Simulation summary

formula	symmetry	case	observed	method	remark	result
Sc11Nb3O24	No. 1	-	-	DFT (r2SCAN)	-	net magnetic moment 0.00 μB/atom
Sc4TaN5	No. 87	-	-	DFT (r2SCAN)	-	formation energy -2.04 eV/atom
Ra4SnBi	No. 123	-	-	DFT (r2SCAN)	-	largest atomic moment 0.04 μB; magnetisation 0.03 T; size of the spin polarisation at Fermi level 79 %
Ag3TaTe4	No. 215	temperature: 300, bands: hse06, carriers: holes, doping: 19	-	strained cells' levels (r2SCAN, without spin-orbit coupling)	-	holes' deformation potential 1.1 eV
Mg2Sn(CN2)N2	No. 164	-	-	r2SCAN, of the electrons alone, at long wavelengths	-	birefringence 0.094; refractive index 2.178
Mg2GeO4	Fd-3m	temperature: 300	-	Boltzmann equation in PET-MAD, on a structure that the potential relaxed and DFT didn't	-	share of the lattice thermal conductivity that is tunnelling between modes at 300 K by the Boltzmann equation in a learned potential 2.24 %; share of the heat-carrying phonons' scattering that is by four-phonon collisions at 300 K by the Boltzmann equation in a learned potential 2.0 %; free path beyond which half of the heat is carried at 300 K by the Boltzmann equation in a learned potential 92.2 nm; lattice thermal conductivity along a at 300 K by the Boltzmann equation in a learned potential 32.22 W/(m K); lattice thermal conductivity along b at 300 K by the Boltzmann equation in a learned potential 32.22 W/(m K); lattice thermal conductivity along c at 300 K by the Boltzmann equation in a learned potential 32.22 W/(m K)
zincblende Ge0.5Si0.5	-	-	-	HSE06's gap, shifted by Allen-Heine-Cardona theory (r2SCAN) and a learned potential's expansion (of a structure that only it relaxed)	-	band gap at 300 K, with r2SCAN's phonons 0.99 eV
Cu3TiO4	No. 12	-	-	r2SCAN+U	-	frequency of the strongest infrared line 252 cm⁻¹; strength of the strongest infrared line 2507 km/mol per formula unit; strength per volume of all the infrared lines 73.07 km/mol per Å³; share of the strongest infrared line in the strength of all 36 %; highest vibration at Γ, without the longitudinal shift 731 cm⁻¹
Y3ZrO6	R-3	(0001) surface	-	DFT (r2SCAN)	may be polar	surface energy 1.10 J/m2
Zr4BeB7	P6/mmm	(10-12) surface	-	DFT (r2SCAN)	-	work function 3.74 eV
RaSnS3	P63/mmc	-	-	r2SCAN+rVV10	-	formation energy -1.28 eV/atom
V2WO6	P-31m	-	-	r2SCAN+U	-	shear modulus 131 GPa; Young's modulus 335 GPa
LiCu2As	F-43m	-	-	DFT (PBEsol)	-	formation energy -0.14 eV/atom
NbGe2	No. 63	(111) facet	-	DFT (r2SCAN)	-	work function 4.51 eV
ordered IrGe0.5Si0.5P	No. 6	(110) facet	-	DFT (r2SCAN)	may be polar	surface energy 1.46 J/m2
ordered RbNaSnSbBr0.5Cl0.5	No. 160	-	-	HSE06+D3	-	computed band gap 1.03 eV
Zn2SiO4 phase III	-	-	-	hybrid DFT (HSE06)	-	net magnetic moment 0.00 μB/atom
CuIn8O8	No. 225	-	-	DFT (r2SCAN)	-	ratio of the second-greatest to the greatest of the three principal plasma energies 1; share of sunlight that a flat surface absorbs 72 %; transmittance of daylight through a film 10 nm thick 69 %; plasmonic quality −ε1/ε2 at 633 nm 0.00; reflectance at 633 nm 19 %; contrast of the reflectance between polarisations at 633 nm 0 points
BaCd2Sb2	P-3m1	-	-	DFT (r2SCAN)	-	shear modulus 20 GPa; Young's modulus 51 GPa
SrCu2O3	No. 65	-	-	r2SCAN+U	-	largest atomic moment 0.59 μB; magnetisation 0.00 T; lead of parallel spins over the best other order -167 meV per magnetic atom
YAgTe2	R3m	temperature: 900, bands: hse06, carriers: holes, doping: 19	-	perturbation theory (r2SCAN)	-	electronic permittivity, as AMSET was given it 8.5
MgCu2	No. 194	-	MgCu2 (Fd-3m): shear modulus 36 GPa (Voigt average from measured stiffnesses)	DFT (r2SCAN)	-	shear modulus 40 GPa; Young's modulus 106 GPa
Ti2SiN	No. 194	-	-	DFT (r2SCAN)	-	density 4.68 g/cm³; energy above competing phases 59 meV/atom; cohesive energy 6.02 eV/atom; states at Fermi level 0.32 per eV per atom
W3Si2	I4/mmm	spin-orbit: if heavy	-	Ziman's formula (on r2SCAN's electron-phonon coupling, with PBEsol's spin-orbit correction)	-	rise of the phonon-limited resistivity with temperature at 300 K in r2SCAN, with any correction for spin-orbit coupling 0.378 % per K